crystal & space group & method & result \\
\hline
triclinic SiOCl2 & No. 2 & r2SCAN+rVV10 & E_above_hull 16 meV/atom; crystal binding energy relative to isolated atoms 4.64 eV/atom; ρ 2.14 g/cm³ \\
monoclinic AgAuBr4 & No. 15 & r2SCAN+rVV10 shifted to the HSE06 gap & static refractive index n(0) 2.52; electronic dielectric constant 6.34; refractive index at 589 nm 2.83; long-wavelength refractive-index anisotropy 0.510; birefringence at 589 nm 0.611; direct absorption edge (α = 1 μm⁻¹) 1.61 eV \\
CsCl-type SmCd & Pm-3m & r2SCAN meta-GGA & mean Bader basin volume V_Bader of Sm 22.8 Å^3; mean Bader basin volume V_Bader of Cd 31.7 Å^3 \\
YZnSi & P63/mmc & r2SCAN meta-GGA & average QTAIM charge of Y 1.68 e; average QTAIM charge of Zn -0.58 e; average QTAIM charge of Si -1.10 e \\